{"formula": "La4CuGaO8", "sg": "C2/m", "xc": "DFT (PBEsol)", "remark": "doubtful", "electron effective mass [mₑ]": 1.26}
{"formula": "rhombohedral lithium silver bromide (Li4AgBr5)", "sg": "#166", "xc": "PET-MAD-S 1.6 (machine-learned potential)", "remark": "without LO-TO splitting", "highest optical phonon frequency at Γ [cm-1]": 350}
{"formula": "SnGeSi2O8", "sg": "Immm", "xc": "DFT (PBEsol)", "lowest optical phonon frequency at Γ (imaginary shown as negative) [cm-1]": 132.3, "average electronic part of the relative permittivity": 3.995, "long-wavelength index of refraction (isotropic average)": 1.999}
{"formula": "CrGaS2Br2", "sg": "Pmm2", "xc": "DFT (r2SCAN)", "highest spin magnetic moment among all atomic sites [μB]": 2.794}
{"formula": "Ti6AlSiC4", "sg": "P-6m2", "case": "+3% biaxial strain in the (0001) plane", "xc": "MACE-MPA-0 (machine-learned potential)", "strain energy [meV/atom]": 27.39, "average in-plane stress (tensile positive) [GPa]": 11.08}
{"formula": "hcp Ta", "xc": "rSCAN", "density of states within about 0.2 eV of the Fermi energy [states/eV per atom]": 1.222, "mean Fermi velocity ⟨v_F⟩ [10⁵ m/s]": 5.070}
{"formula": "trigonal Cd6SeSTe4", "sg": "#143", "case": "+2.4% [1-100] uniaxial strain", "xc": "PET-OMAD-S (machine-learned potential)", "volume per atom [Å^3/atom]": 32}
{"formula": "half-Heusler TiCoSb", "sg": "F-43m", "xc": "SevenNet-0 (machine-learned potential)", "G_VRH [GPa]": 33.29, "Young's modulus (Voigt–Reuss–Hill average) [GPa]": 90.90, "single-crystal elastic constant C11 [GPa]": 165.8, "single-crystal elastic constant C12 [GPa]": 85.55, "single-crystal elastic constant C44 [GPa]": 29.39, "Hill-averaged Poisson ratio": 0.365, "observed": "Young's modulus = 196 GPa (half-Heusler, polycrystal, PEM)"}